Computed values

formula	theory	distance to the nearest Cu atom (at its lowest site) [Å]	height above the clean surface's outermost atom (at its lowest site) [Å]	Bader charge (at its lowest site) [e]	magnitude of its Hirshfeld spin moment (at its lowest site) [μB]	energy in the hcp hollow less that in the fcc hollow [eV]
P monomer on Cu(111)	r2SCAN+rVV10	2.21	1.63	-0.31	0.00	0.046